Au$_2$In$_2$Bi(100) surface (Cmc2$_1$, no. 36), 8.6 Å thick film by N12 (remark: doubtful: it includes the strain energy of another functional's geometry) → surface formation energy 0.58 J/m2
Sr$_2$Ni$_4$GeSi(10$\bar{1}$0) surface (P$\bar{3}$m1, no. 164), 7.0 Å thick film by DFT (PBEsol) → surface formation energy 1.60 J/m2